CaHfLa2O6 in #148 / LMBJ / computed smallest direct gap: 4.645 eV